Calculated properties

According to PBEsol+DMFT, the neutral Vac(P) defect in Cr₆AlP [Pm3̄] (32-atom cell) has a max. long-lived d moment (PM state) of 0.176 Bohr magnetons and a max. d-shell μ_inst of 1.972 Bohr magnetons.
At the DFT (r2SCAN) level, the neutral Vac(Mo) defect in NbW₃Mo₂ [P4/mmm] (24-atom cell, from the pure elements) shows a defect formation energy of 3.75 eV.
At the hybrid DFT (HSE06) level, CoAu₂CuSn₄(112̄0) [P3m1] (4.1 Å film) shows a theoretical bandgap energy of 0.00 eV.
At the r2SCAN+D3(BJ) level, the neutral Va(C) defect (site 4 of 6) in Ta₃NbV₂C₆ [P3m1] (48-atom cell) shows a density of states within about 0.4 eV of the Fermi energy of 0.398 states/eV per atom.